Relaxed structures from a DFT study of interstitial H near the interface of pseudomorphic In0.5Ga0.5As on InP(001)

They can include metastable forms and reference structures, such as a clean host or a free molecule. Learned potentials proposed many of the starting structures, and made any amorphous part.

A periodic cell (As56Ga24HIn72P40, net moment 1 μB), relaxed in HSE06:
193
Lattice="11.8138 0 0 0 11.8138 0 0 0 35.5036" pbc="T T T"
As 4.381 1.56 0.751
As 10.288 1.56 0.752
As 1.536 4.336 0.752
As 7.443 4.337 0.751
As 4.382 7.467 0.752
As 10.288 7.466 0.752
As 1.536 10.243 0.751
As 7.443 10.243 0.752
Ga 2.959 2.948 2.225
Ga 8.866 2.949 2.225
In 0.005 5.902 2.193
In 5.912 5.902 2.192
Ga 2.959 8.855 2.225
Ga 8.866 8.855 2.225
In 0.005 11.808 2.193
In 5.912 11.809 2.193
As 1.603 1.456 3.674
As 7.51 1.456 3.675
As 4.314 4.442 3.675
As 10.221 4.442 3.675
As 1.603 7.362 3.675
As 7.509 7.362 3.674
As 4.315 10.349 3.675
As 10.221 10.348 3.675
In 0.005 2.949 5.127
In 5.912 2.949 5.128
In 0.005 8.856 5.128
In 5.912 8.855 5.127
Ga 2.959 5.902 5.154
Ga 8.865 5.902 5.152
Ga 2.959 11.81 5.152
Ga 8.866 11.809 5.154
As 4.327 1.473 6.608
As 10.235 1.473 6.608
As 1.589 4.425 6.608
As 7.496 4.425 6.608
As 4.328 7.381 6.608
As 10.233 7.38 6.607
As 1.589 10.333 6.607
As 7.496 10.331 6.608
Ga 2.958 2.949 8.068
Ga 8.866 2.95 8.067
In 0.003 5.902 8.082
In 5.912 5.903 8.084
Ga 2.959 8.858 8.066
Ga 8.865 8.856 8.068
In 0.005 11.81 8.084
In 5.911 11.809 8.083
As 1.597 1.48 9.544
As 7.503 1.48 9.539
As 4.32 4.419 9.541
As 10.226 4.419 9.543
As 1.594 7.389 9.536
As 7.504 7.386 9.544
As 4.32 10.326 9.543
As 10.227 10.325 9.542
In 0.004 2.949 11.02
In 5.912 2.949 11.016
Ga 2.954 5.907 10.993
Ga 8.865 5.902 11.003
In 0.006 8.856 11.018
In 5.912 8.857 11.019
Ga 2.959 11.811 11.003
Ga 8.865 11.811 10.997
As 4.329 1.46 12.477
As 10.232 1.455 12.476
As 1.588 4.449 12.471
As 7.495 4.439 12.477
As 4.32 7.366 12.471
As 10.236 7.365 12.478
As 1.59 10.347 12.478
As 7.498 10.351 12.475
Ga 8.865 2.946 13.916
Ga 2.959 2.962 13.906
Ga 2.96 8.857 13.918
Ga 8.867 8.859 13.913
In 0.004 5.902 13.978
In 5.898 5.899 13.964
In 0.001 11.805 13.973
In 5.914 11.81 13.975
As 1.597 1.519 15.389
As 7.51 1.503 15.416
As 4.313 4.395 15.417
As 10.217 4.394 15.411
As 1.601 7.412 15.416
As 7.492 7.413 15.387
As 4.315 10.306 15.412
As 10.223 10.298 15.418
Ga 2.953 0.023 16.817
Ga 2.956 5.907 16.847
Ga 8.839 5.907 16.817
Ga 8.867 11.808 16.849
In 0.002 2.942 16.91
In 5.913 2.948 16.922
In 0.007 8.853 16.93
In 5.92 8.86 16.909
As 4.377 1.367 18.336
As 10.285 1.369 18.345
As 1.567 4.491 18.337
As 7.46 4.518 18.337
As 4.404 7.264 18.335
As 10.245 7.264 18.309
As 7.46 10.422 18.345
As 1.56 10.465 18.308
In 3.056 8.927 19.828
In 2.979 2.93 19.915
In 8.863 2.938 19.9
In 11.751 5.806 19.88
In 8.874 8.849 19.91
In 5.924 11.811 19.946
In 5.928 5.882 19.961
In 0.009 11.801 19.956
H 0.273 8.595 20.219
P 1.121 7.755 21.041
P 1.477 1.488 21.407
P 7.366 1.51 21.403
P 4.447 4.397 21.403
P 10.34 4.377 21.422
P 7.387 7.398 21.407
P 4.467 10.318 21.42
P 10.305 10.353 21.421
In 2.929 5.928 22.83
In 8.834 0.026 22.871
In 0.016 2.937 22.923
In 5.905 2.955 22.91
In 8.865 5.902 22.866
In 5.922 8.844 22.922
In 2.959 11.809 22.865
In 11.745 8.93 22.983
P 4.429 1.461 24.361
P 10.333 1.462 24.367
P 1.493 4.426 24.366
P 7.397 4.433 24.362
P 4.434 7.365 24.363
P 10.33 7.357 24.381
P 1.502 10.346 24.381
P 7.395 10.342 24.366
In 0.005 0.001 25.849
In 2.957 2.942 25.841
In 8.868 2.951 25.84
In 0.016 5.886 25.845
In 5.917 5.903 25.84
In 2.973 8.843 25.844
In 8.859 8.855 25.848
In 5.909 11.806 25.84
P 1.482 1.468 27.321
P 7.387 1.471 27.308
P 4.439 4.422 27.307
P 10.343 4.424 27.316
P 1.483 7.376 27.311
P 7.389 7.376 27.32
P 4.437 10.332 27.316
P 10.345 10.33 27.312
In 0.005 2.947 28.788
In 5.913 2.947 28.783
In 2.962 5.898 28.783
In 8.869 5.902 28.791
In 0.007 8.852 28.785
In 5.913 8.855 28.788
In 2.958 11.804 28.792
In 8.865 11.809 28.784
P 4.432 1.478 30.256
P 10.336 1.477 30.257
P 1.489 4.417 30.256
P 7.394 4.416 30.256
P 4.431 7.383 30.256
P 10.341 7.386 30.26
P 1.487 10.32 30.26
P 7.395 10.325 30.256
In 2.96 2.947 31.747
In 8.865 2.947 31.748
In 0.008 5.901 31.712
In 5.913 5.9 31.71
In 2.959 8.852 31.75
In 8.867 8.855 31.748
In 0.005 11.807 31.711
In 5.913 11.808 31.711
P 1.477 1.449 33.201
P 7.383 1.449 33.203
P 4.442 4.446 33.202
P 10.349 4.445 33.201
P 1.477 7.355 33.205
P 7.384 7.356 33.201
P 4.442 10.352 33.201
P 10.348 10.353 33.203
In 0.006 2.947 34.652
In 5.912 2.948 34.653
In 2.96 5.9 34.702
In 8.866 5.901 34.7
In 0.006 8.855 34.653
In 5.913 8.854 34.652
In 2.959 11.808 34.7
In 8.866 11.808 34.702

A periodic cell (As56Ga24HIn72P40, net moment 1 μB), relaxed in HSE06:
193
Lattice="11.8138 0 0 0 11.8138 0 0 0 35.5036" pbc="T T T"
As 4.381 1.56 0.751
As 10.289 1.561 0.753
As 1.536 4.335 0.754
As 7.444 4.338 0.751
As 4.384 7.468 0.754
As 10.288 7.467 0.752
As 1.537 10.244 0.752
As 7.443 10.243 0.753
Ga 2.958 2.949 2.226
Ga 8.865 2.951 2.225
In 0.005 5.903 2.192
In 5.913 5.902 2.193
Ga 2.958 8.857 2.225
Ga 8.865 8.857 2.225
In 0.005 11.81 2.192
In 5.911 11.81 2.192
As 1.599 1.46 3.673
As 7.506 1.46 3.673
As 4.311 4.446 3.674
As 10.218 4.446 3.673
As 1.599 7.367 3.673
As 7.506 7.367 3.673
As 4.311 10.353 3.674
As 10.217 10.353 3.673
Ga 2.954 0.002 5.15
In 0.001 2.953 5.125
In 5.907 2.953 5.125
Ga 8.86 5.908 5.15
In 0 8.86 5.125
In 5.907 8.86 5.125
Ga 8.861 0.001 5.151
Ga 2.954 5.908 5.151
As 4.319 1.482 6.604
As 10.227 1.482 6.605
As 1.581 4.433 6.604
As 7.488 4.434 6.603
As 4.319 7.389 6.605
As 10.225 7.389 6.603
As 1.581 10.342 6.602
As 7.488 10.34 6.604
In 5.901 0.004 8.077
In 11.811 0.005 8.079
Ga 2.949 2.959 8.063
Ga 8.856 2.96 8.061
In 5.903 5.911 8.079
In 11.807 5.911 8.076
Ga 2.948 8.869 8.06
Ga 8.856 8.865 8.063
As 1.585 1.492 9.538
As 7.49 1.493 9.531
As 4.307 4.432 9.536
As 10.213 4.432 9.537
As 1.579 7.404 9.528
As 7.491 7.398 9.538
As 4.306 10.339 9.537
As 10.215 10.338 9.535
Ga 2.945 0.011 10.997
Ga 8.851 0.011 10.987
In 5.9 2.961 11.009
In 11.805 2.963 11.011
Ga 2.939 5.923 10.98
Ga 8.851 5.915 10.997
In 5.896 8.869 11.01
In 11.804 8.87 11.013
As 4.313 1.476 12.471
As 10.215 1.473 12.464
As 1.571 4.471 12.459
As 7.479 4.454 12.471
As 4.299 7.382 12.46
As 10.217 7.382 12.472
As 1.572 10.365 12.472
As 7.479 10.368 12.462
Ga 2.942 2.986 13.893
Ga 8.849 2.961 13.907
Ga 2.94 8.874 13.909
Ga 8.842 8.878 13.901
In 5.898 0.012 13.967
In 11.797 0.016 13.963
In 5.875 5.914 13.95
In 11.8 5.92 13.969
As 7.489 1.522 15.408
As 1.576 1.554 15.373
As 4.295 4.412 15.412
As 10.2 4.411 15.4
As 1.585 7.427 15.409
As 7.459 7.434 15.372
As 4.296 10.322 15.401
As 10.196 10.324 15.398
Ga 8.845 0.015 16.84
Ga 2.941 0.059 16.788
Ga 2.939 5.922 16.846
Ga 8.803 5.92 16.789
In 5.895 2.965 16.918
In 11.804 2.975 16.91
In 5.887 8.87 16.908
In 11.794 8.878 16.899
As 4.351 1.389 18.331
As 10.26 1.403 18.33
As 7.435 4.544 18.332
As 4.357 7.293 18.35
As 10.191 7.311 18.261
As 7.426 10.444 18.33
As 1.509 10.523 18.256
As 1.539 4.534 18.351
In 11.692 5.899 19.834
In 2.96 8.992 19.776
In 5.894 0.008 19.944
In 11.797 0.021 19.937
In 2.952 2.949 19.915
In 8.85 2.968 19.897
In 8.839 8.873 19.89
In 5.905 5.909 19.961
P 1.117 7.765 21.035
P 1.472 1.488 21.404
P 7.385 1.491 21.389
P 4.507 4.336 21.4
P 10.35 4.409 21.404
P 7.385 7.402 21.404
P 4.434 10.307 21.4
P 10.288 10.368 21.38
H 2.019 6.88 21.832
In 8.839 0.019 22.866
In 0.014 2.945 22.906
In 5.949 2.911 22.917
In 8.865 5.901 22.867
In 5.912 8.844 22.904
In 11.721 8.954 22.916
In 2.959 11.807 22.866
In 3.135 5.717 23.041
P 4.439 1.446 24.367
P 10.344 1.458 24.359
P 1.493 4.357 24.432
P 7.412 4.422 24.367
P 4.5 7.362 24.429
P 10.35 7.362 24.357
P 1.496 10.326 24.358
P 7.398 10.33 24.357
In 8.884 2.94 25.843
In 0.023 5.893 25.846
In 2.968 8.835 25.845
In 8.872 8.845 25.836
In 0.015 11.801 25.838
In 5.92 11.789 25.843
In 2.971 2.888 25.889
In 5.97 5.889 25.888
P 1.484 1.427 27.348
P 7.397 1.462 27.307
P 4.453 4.408 27.317
P 10.357 4.419 27.316
P 1.49 7.368 27.318
P 7.43 7.374 27.346
P 4.443 10.318 27.316
P 10.352 10.323 27.305
In 0.014 2.937 28.79
In 5.926 2.934 28.792
In 2.973 5.887 28.788
In 8.896 5.89 28.811
In 0.011 8.849 28.787
In 5.923 8.846 28.79
In 2.971 11.778 28.811
In 8.874 11.8 28.783
P 4.441 1.467 30.263
P 10.342 1.47 30.258
P 1.497 4.409 30.258
P 7.405 4.407 30.263
P 4.439 7.376 30.258
P 10.357 7.381 30.273
P 1.491 10.304 30.273
P 7.403 10.32 30.258
In 0.022 5.893 31.72
In 5.921 5.893 31.713
In 0.01 11.802 31.714
In 5.923 11.801 31.717
In 2.968 2.94 31.75
In 8.873 2.938 31.754
In 2.967 8.839 31.758
In 8.873 8.851 31.752
P 1.481 1.446 33.203
P 7.389 1.445 33.208
P 4.447 4.441 33.204
P 10.355 4.441 33.204
P 1.485 7.348 33.215
P 7.388 7.353 33.203
P 4.447 10.347 33.204
P 10.352 10.35 33.207
In 0.01 2.944 34.654
In 5.917 2.945 34.655
In 2.967 5.894 34.708
In 8.871 5.898 34.701
In 0.009 8.852 34.655
In 5.917 8.851 34.654
In 2.963 11.804 34.701
In 8.871 11.805 34.706

A periodic cell (As56Ga24HIn72P40, charge -1), relaxed in HSE06:
193
Lattice="11.8138 0 0 0 11.8138 0 0 0 35.5036" pbc="T T T"
As 4.376 1.565 0.746
As 10.283 1.565 0.746
As 1.53 4.342 0.746
As 7.437 4.342 0.745
As 4.376 7.472 0.746
As 10.283 7.472 0.746
As 1.53 10.249 0.745
As 7.437 10.249 0.746
In -0.001 0 2.189
In 5.906 0 2.189
Ga 2.953 2.953 2.221
Ga 8.859 2.953 2.221
In 5.906 5.906 2.189
In 11.812 5.907 2.189
Ga 2.952 8.86 2.221
Ga 8.86 8.86 2.221
As 1.597 1.46 3.672
As 7.503 1.461 3.672
As 4.309 4.445 3.672
As 10.215 4.446 3.672
As 1.596 7.368 3.671
As 7.503 7.367 3.672
As 4.308 10.353 3.672
As 10.216 10.352 3.672
In 5.905 2.953 5.13
In 11.812 2.953 5.129
In -0.001 8.86 5.13
In 5.906 8.86 5.128
Ga 8.858 -0.001 5.153
Ga 2.951 5.906 5.152
Ga 8.858 5.906 5.155
Ga 2.952 11.813 5.155
As 4.321 1.476 6.608
As 10.227 1.476 6.606
As 1.582 4.429 6.607
As 7.488 4.43 6.61
As 4.321 7.383 6.604
As 10.228 7.383 6.608
As 1.583 10.335 6.61
As 7.489 10.336 6.607
In 5.905 -0.001 8.091
In 11.81 -0.001 8.09
Ga 2.95 2.952 8.072
Ga 8.858 2.951 8.073
In 5.902 5.908 8.091
In 11.811 5.905 8.09
Ga 2.954 8.856 8.072
Ga 8.858 8.86 8.072
As 1.588 1.484 9.543
As 7.497 1.483 9.546
As 4.311 4.422 9.544
As 10.22 4.419 9.544
As 1.591 7.388 9.544
As 7.493 7.393 9.544
As 4.316 10.324 9.544
As 10.218 10.328 9.545
In 5.906 2.956 11.027
In 11.811 2.952 11.033
Ga 2.947 5.901 11.015
Ga 8.852 5.904 11.005
In 0.001 8.86 11.025
In 5.911 8.865 11.038
Ga 2.949 11.807 11.003
Ga 8.857 11.812 11.015
As 4.32 1.455 12.467
As 10.226 1.458 12.486
As 1.578 4.441 12.491
As 7.491 4.444 12.483
As 4.321 7.366 12.477
As 10.223 7.367 12.467
As 1.579 10.355 12.479
As 7.494 10.358 12.497
Ga 2.951 2.929 13.923
Ga 8.857 2.949 13.937
Ga 2.951 8.858 13.921
Ga 8.875 8.856 13.934
In 5.903 0.018 13.995
In 5.903 5.908 13.987
In 11.787 5.903 13.984
In 11.809 11.811 13.997
As 1.597 1.494 15.43
As 7.497 1.522 15.438
As 4.314 4.37 15.395
As 10.201 4.397 15.432
As 1.569 7.42 15.391
As 7.52 7.405 15.407
As 4.298 10.32 15.402
As 10.229 10.298 15.438
Ga 2.934 5.889 16.78
Ga 8.861 0 16.861
In 11.811 2.949 16.929
Ga 8.822 5.878 16.893
In 5.916 8.871 16.875
Ga 2.924 11.777 16.891
In 5.938 3.009 16.969
In 0.052 8.893 16.967
As 4.363 7.265 18.195
As 4.374 1.385 18.315
As 1.545 4.531 18.333
As 10.28 7.292 18.315
As 7.441 10.427 18.343
As 10.274 1.377 18.354
As 7.364 4.63 18.447
As 1.65 10.343 18.445
In 5.911 0.029 19.939
In 2.948 2.927 19.887
In 8.833 2.987 19.871
In 11.788 5.899 19.933
In 8.889 8.862 19.894
In 0.038 11.781 19.916
In 5.702 6.099 20.126
In 3.154 8.648 20.084
H 4.424 7.378 21.189
P 1.454 1.498 21.395
P 7.398 1.503 21.395
P 4.413 4.33 21.423
P 10.344 4.391 21.396
P 1.391 7.38 21.425
P 7.454 7.424 21.425
P 10.349 10.335 21.395
P 4.457 10.393 21.427
In 2.988 5.94 22.806
In 2.949 0.035 22.863
In 5.918 2.926 22.901
In 0.011 2.963 22.898
In 8.894 5.902 22.862
In 5.891 8.843 22.851
In 11.786 8.87 22.902
In 8.86 11.812 22.856
P 10.336 1.473 24.35
P 7.393 4.439 24.348
P 1.5 4.454 24.342
P 1.484 10.348 24.347
P 7.383 10.338 24.344
P 4.427 1.473 24.378
P 4.43 7.381 24.361
P 10.335 7.377 24.378
In 0.003 0.001 25.818
In 2.947 2.97 25.821
In 8.862 2.956 25.817
In 0.017 5.9 25.821
In 5.908 5.91 25.819
In 2.957 8.861 25.818
In 8.851 8.869 25.821
In 5.917 11.804 25.821
P 1.477 1.479 27.3
P 7.385 1.478 27.3
P 4.435 4.434 27.304
P 10.341 4.432 27.3
P 1.479 7.387 27.304
P 7.383 7.384 27.304
P 4.432 10.338 27.303
P 10.34 10.339 27.3
In 2.955 0.003 28.767
In 8.863 0.003 28.767
In 0 2.953 28.767
In 5.909 2.954 28.767
In 2.958 5.911 28.77
In 8.864 5.908 28.767
In 0.001 8.862 28.767
In 5.906 8.859 28.769
P 4.427 1.485 30.247
P 10.333 1.485 30.248
P 1.483 4.425 30.245
P 7.391 4.424 30.246
P 10.334 7.392 30.247
P 1.483 10.332 30.246
P 7.39 10.331 30.245
P 4.427 7.392 30.252
In 0.001 0 31.698
In 5.908 0 31.697
In 2.954 2.955 31.733
In 8.861 2.955 31.734
In 0.002 5.907 31.697
In 5.909 5.907 31.699
In 2.953 8.863 31.735
In 8.861 8.862 31.733
P 1.472 1.457 33.194
P 7.378 1.456 33.194
P 4.436 4.452 33.195
P 10.344 4.453 33.194
P 1.471 7.363 33.195
P 7.379 7.363 33.195
P 4.437 10.36 33.195
P 10.343 10.359 33.194
In 0 2.954 34.644
In 5.907 2.953 34.644
In 0 8.86 34.644
In 5.907 8.861 34.644
In 2.954 0.001 34.692
In 8.86 0 34.692
In 2.953 5.907 34.692
In 8.861 5.907 34.692

A periodic cell (As112Ga48HIn144P80, charge +1), relaxed in HSE06:
385
Lattice="11.8138 11.8138 0 -11.8138 11.8138 0 0 0 35.5036" pbc="T T T"
As -1.535 1.569 0.749
As 1.535 4.338 0.748
As -1.535 7.475 0.749
As 4.372 7.475 0.748
As -4.371 10.245 0.749
As 1.535 10.245 0.749
As 7.441 10.245 0.749
As -7.442 13.382 0.748
As -1.535 13.382 0.749
As 4.372 13.382 0.75
As -4.372 16.152 0.748
As 7.442 16.152 0.75
As -1.535 19.289 0.75
As 1.535 22.059 0.75
As -7.441 7.475 0.751
As 1.535 16.151 0.751
In 0 0 2.182
Ga -2.954 2.954 2.233
Ga 2.953 2.954 2.232
In -5.906 5.907 2.184
In 0 5.907 2.182
In 5.906 5.907 2.181
Ga -8.86 8.86 2.233
Ga -2.953 8.86 2.233
Ga 2.953 8.861 2.232
Ga 8.86 8.861 2.232
In -5.907 11.814 2.182
In 0 11.814 2.183
In 5.906 11.814 2.183
Ga -2.954 14.767 2.232
Ga 2.953 14.767 2.234
In 0 17.721 2.183
As -1.598 4.455 3.674
As 4.308 4.455 3.673
As -4.31 7.361 3.674
As 1.596 7.361 3.674
As -7.505 10.362 3.673
As -1.598 10.361 3.674
As 4.308 10.361 3.674
As 10.215 10.362 3.673
As -10.217 13.269 3.672
As -4.311 13.268 3.673
As 1.596 13.267 3.675
As 7.503 13.268 3.674
As -1.598 16.268 3.673
As 4.309 16.268 3.674
As -4.311 19.175 3.673
As 1.596 19.175 3.674
In -0.001 2.955 5.118
In -5.908 8.862 5.118
In -0.001 8.861 5.119
In 5.905 8.861 5.118
In -5.908 14.769 5.117
In -0.001 14.768 5.118
In 5.906 14.768 5.119
In -0.002 20.676 5.117
Ga -2.954 5.908 5.161
Ga 2.952 5.908 5.16
Ga -8.861 11.816 5.159
Ga -2.955 11.815 5.161
Ga 2.952 11.815 5.161
Ga 8.859 11.815 5.16
Ga -2.955 17.722 5.159
Ga 2.952 17.722 5.161
As -4.324 4.424 6.608
As 1.582 4.424 6.608
As -1.586 7.394 6.609
As 4.321 7.394 6.608
As -10.232 10.332 6.606
As -4.325 10.331 6.608
As 1.582 10.331 6.609
As 7.489 10.331 6.607
As -7.493 13.301 6.607
As -1.586 13.301 6.608
As 4.321 13.3 6.608
As 10.228 13.301 6.607
As -4.325 16.238 6.607
As 1.582 16.238 6.608
As -1.587 19.208 6.606
As 4.321 19.208 6.607
In -0.002 0.002 8.073
Ga -2.955 2.956 8.074
Ga 2.951 2.956 8.075
In -5.909 5.909 8.073
In -0.002 5.909 8.074
In 5.905 5.909 8.074
Ga -8.863 8.865 8.072
Ga -2.956 8.863 8.075
Ga 2.951 8.863 8.075
Ga 8.858 8.863 8.074
In -5.91 11.817 8.073
In -0.002 11.816 8.074
In 5.905 11.815 8.073
Ga -2.956 14.771 8.074
Ga 2.951 14.77 8.075
In -0.004 17.723 8.071
As -1.594 4.433 9.543
As 4.312 4.434 9.543
As -4.318 7.386 9.543
As 1.589 7.386 9.544
As -7.503 10.342 9.542
As -1.595 10.341 9.544
As 4.313 10.341 9.544
As 10.22 10.34 9.542
As -10.225 13.293 9.543
As -4.32 13.295 9.542
As 1.589 13.294 9.543
As 7.497 13.292 9.541
As -1.596 16.249 9.542
As 4.312 16.248 9.543
As -4.318 19.2 9.543
As 1.586 19.203 9.538
In -0.003 2.956 11.008
Ga -2.957 5.909 11.008
Ga 2.95 5.91 11.009
In -5.912 8.864 11.006
In -0.003 8.864 11.008
In 5.905 8.864 11.008
Ga -8.864 11.817 11.009
Ga -2.958 11.819 11.007
Ga 2.951 11.818 11.008
Ga 8.858 11.817 11.007
In -5.911 14.771 11.008
In -0.004 14.772 11.007
In 5.905 14.77 11.006
Ga -2.957 17.725 11.009
Ga 2.947 17.728 11.001
In -0.003 20.677 11.007
As -4.326 4.44 12.478
As 1.58 4.441 12.479
As -1.589 7.381 12.478
As 4.319 7.381 12.479
As -10.234 10.348 12.478
As 1.58 10.349 12.479
As 7.489 10.348 12.478
As -4.33 10.351 12.475
As -7.496 13.288 12.479
As -1.591 13.291 12.476
As 4.321 13.288 12.478
As 10.226 13.285 12.478
As -4.327 16.256 12.479
As 1.579 16.262 12.472
As -1.587 19.194 12.479
As 4.314 19.196 12.473
Ga 2.948 2.957 13.923
Ga -8.866 8.864 13.924
Ga -2.963 8.866 13.917
Ga 2.953 8.868 13.922
Ga 8.859 8.866 13.923
Ga -2.958 14.774 13.925
Ga 2.952 14.782 13.913
Ga 8.857 14.768 13.923
In -0.007 5.909 13.963
In 5.904 5.912 13.964
In -5.913 11.818 13.966
In -0.005 11.822 13.959
In 5.906 11.819 13.963
In 11.809 11.815 13.965
In -0.004 17.726 13.966
In 5.894 17.722 13.955
As -1.603 4.41 15.414
As 4.305 4.412 15.415
As -4.329 7.413 15.398
As 1.593 7.412 15.411
As -7.51 10.319 15.415
As -1.609 10.325 15.405
As 4.307 10.321 15.414
As 10.214 10.316 15.417
As -10.22 13.315 15.413
As -4.317 13.32 15.415
As 1.59 13.336 15.396
As 7.502 13.317 15.416
As -1.603 16.228 15.415
As 4.306 16.225 15.414
As -4.311 19.224 15.413
As 1.595 19.222 15.415
Ga -2.983 5.909 16.83
Ga 2.949 5.914 16.846
Ga 2.954 11.85 16.825
In -0.007 2.949 16.899
In -5.917 8.861 16.902
In -0.01 8.871 16.884
In 5.912 8.869 16.898
Ga -8.867 11.815 16.856
Ga -2.961 11.821 16.854
Ga 8.858 11.817 16.855
In -5.913 14.772 16.905
In -0.002 14.778 16.902
In 5.904 14.772 16.905
Ga -2.956 17.728 16.856
Ga 2.951 17.723 16.857
In -0.001 20.675 16.904
As -4.375 4.526 18.342
As 1.539 4.518 18.339
As -1.581 7.316 18.301
As 4.373 7.294 18.339
As -10.279 10.426 18.344
As -4.383 10.435 18.336
As 7.441 10.432 18.345
As 1.506 10.487 18.292
As -7.445 13.202 18.343
As -1.543 13.212 18.335
As 4.369 13.204 18.341
As 10.277 13.2 18.345
As -4.379 16.341 18.343
As 1.533 16.339 18.344
As -1.533 19.106 18.344
As 4.369 19.107 18.344
In 2.99 8.969 19.792
In 2.926 2.926 19.898
In -0.092 5.866 19.855
In 5.928 5.937 19.946
In -2.978 8.867 19.898
In -5.917 11.808 19.944
In -0.01 11.84 19.945
In 5.911 11.824 19.943
In -2.951 14.78 19.897
In 2.954 14.774 19.898
In 8.85 14.763 19.896
In 0.002 17.723 19.949
In 5.901 17.72 19.946
In -2.943 20.682 19.893
In 2.951 20.672 19.902
In -0.008 23.616 19.941
P 1.247 7.638 21.162
P 1.472 1.475 21.407
P -1.477 4.406 21.407
P -4.44 7.404 21.402
P 7.4 7.404 21.406
P -7.377 10.311 21.404
P -1.497 10.342 21.387
P 4.436 10.322 21.402
P -4.421 13.297 21.385
P 1.471 13.317 21.402
P 7.376 13.314 21.406
P -7.325 16.17 21.377
P -1.467 16.222 21.404
P 4.435 16.224 21.403
P 1.471 19.218 21.404
P -1.471 22.128 21.408
H 2.133 6.816 21.91
In -0.008 2.924 22.874
In -2.965 5.908 22.86
In -5.908 8.857 22.902
In -0.073 8.936 22.946
In 5.931 8.865 22.871
In -8.854 11.797 22.871
In -2.96 11.82 22.871
In 2.953 11.825 22.859
In 8.858 11.812 22.86
In -5.854 14.714 22.912
In 0.002 14.769 22.902
In 5.904 14.771 22.897
In -2.938 17.714 22.87
In 2.953 17.721 22.862
In 0.003 20.671 22.898
In 3.309 5.538 23.234
P -4.426 4.437 24.354
P 1.449 4.374 24.417
P -1.485 7.369 24.359
P 4.48 7.402 24.411
P -10.331 10.338 24.358
P -4.423 10.339 24.356
P 1.49 10.349 24.361
P 7.386 10.342 24.354
P -7.383 13.273 24.362
P -1.477 13.281 24.356
P 4.425 13.285 24.354
P 10.331 13.281 24.356
P -4.415 16.245 24.362
P 1.483 16.251 24.355
P -1.476 19.189 24.358
P 4.425 19.188 24.355
In -2.959 8.859 25.842
In -5.9 11.801 25.842
In 0.001 11.82 25.843
In 5.906 11.816 25.828
In -2.941 14.76 25.842
In 2.954 14.769 25.83
In 8.857 14.767 25.828
In 0.005 17.719 25.835
In 5.905 17.72 25.831
In -2.946 20.675 25.827
In 2.955 20.668 25.834
In -0.002 23.617 25.829
In -0.007 5.928 25.864
In 2.932 8.865 25.862
In -8.85 14.703 25.894
In -5.847 17.71 25.891
P -1.476 4.425 27.304
P -4.432 7.378 27.305
P 1.479 7.38 27.326
P -7.38 10.329 27.307
P -1.473 10.334 27.304
P 4.436 10.336 27.304
P -10.351 13.258 27.334
P -4.427 13.286 27.306
P 1.481 13.291 27.306
P 7.383 13.288 27.301
P -7.375 16.236 27.312
P -1.468 16.242 27.307
P 4.433 16.242 27.302
P -4.403 19.208 27.332
P 1.478 19.194 27.306
P -1.475 22.149 27.305
In -0.003 2.952 28.79
In -2.955 5.904 28.784
In 2.962 5.897 28.796
In -5.905 8.855 28.784
In -0.006 8.866 28.794
In 5.907 8.863 28.79
In -8.853 11.792 28.8
In -2.95 11.81 28.785
In 2.956 11.814 28.783
In 8.86 11.813 28.779
In -5.897 14.757 28.791
In 0.005 14.765 28.784
In 5.907 14.766 28.777
In -2.934 17.713 28.799
In 2.956 17.718 28.781
In 0.003 20.67 28.779
P 4.428 13.296 30.25
P 1.483 4.418 30.256
P -7.387 7.387 30.252
P -1.483 7.386 30.253
P 4.429 7.389 30.255
P -4.423 10.326 30.251
P 1.486 10.33 30.253
P 7.391 10.331 30.253
P -7.386 13.292 30.255
P -1.479 13.295 30.251
P 10.329 13.294 30.253
P -4.42 16.233 30.255
P 1.486 16.235 30.252
P 7.389 16.233 30.25
P -1.472 19.205 30.26
P 1.48 22.133 30.26
In -5.905 5.904 31.708
In 0.001 5.905 31.711
In -2.953 8.858 31.748
In 2.954 8.859 31.749
In -11.814 11.811 31.71
In -5.902 11.809 31.712
In 0.002 11.813 31.711
In 5.908 11.814 31.71
In -8.858 14.762 31.75
In -2.949 14.763 31.749
In 2.956 14.765 31.745
In 8.859 14.765 31.747
In -5.902 17.718 31.712
In 0.007 17.718 31.713
In -2.951 20.673 31.747
In 2.956 20.666 31.751
P -1.471 4.45 33.198
P 4.438 4.45 33.199
P -4.436 7.36 33.199
P 1.472 7.361 33.199
P -7.376 10.355 33.2
P -1.469 10.357 33.198
P 4.438 10.358 33.198
P 10.343 10.358 33.2
P -10.343 13.266 33.2
P -4.434 13.267 33.2
P 1.473 13.269 33.199
P 7.378 13.268 33.2
P -1.468 16.264 33.2
P 4.438 16.263 33.199
P -4.434 19.176 33.2
P 1.474 19.172 33.205
In 0 2.952 34.652
In -2.953 5.906 34.699
In 2.955 5.905 34.699
In -5.906 8.858 34.653
In 0.001 8.86 34.652
In 5.908 8.86 34.652
In -8.859 11.811 34.699
In -2.951 11.812 34.7
In 2.955 11.813 34.699
In 8.861 11.813 34.7
In -5.905 14.765 34.652
In 0.002 14.766 34.653
In 5.907 14.766 34.653
In -2.951 17.719 34.699
In 2.957 17.717 34.702
In 0.001 20.673 34.653
